First-principles data

crystal; system; functional; remark; result
H interstitial in low-density amorphous InGaZnO4 (5.24 g/cm³); sample average; HSE06 (relaxed in HSE06) + transition-state theory with r2SCAN prefactors; "a learned potential made the glass; the activation energy is too high, to judge by measurements"; activation energy Ea for diffusion of the defect with charge +1 between 100 and 400 °C 1.22 eV
oxygen vacancy in amorphous In–Zn–O (In:Zn = 1:2); sample #7, 156 atoms; DD-PBE0 + transition-state theory with r2SCAN prefactors; "a learned potential made the glass; not checked against measurements; the highest saddle's energy is only estimated"; "activation energy Ea for diffusion of the defect with charge +2 between 100 and 400 °C 1.15 eV; log D0 (base 10, D0 in cm²/s) from the Arrhenius relation D = D0 exp(-Ea/kT), q = +2, 100 to 400 °C -1.5"